First-principles data

GGA-PBE run on Ga3P2As in Cc, No. 9, -3% biaxial strain in the (001) plane, other dimensions held finished: reciprocal of the direction-averaged inverse hole effective mass = 0.182 mₑ, strain energy = 24.95 meV per atom, average of the two in-plane principal stresses (tension taken as positive) = -6.429 GPa
GGA-PBEsol run on orthorhombic Ba2SiO4 in Pnma, No. 62, at 3 GPa finished: me* = 0.67 mₑ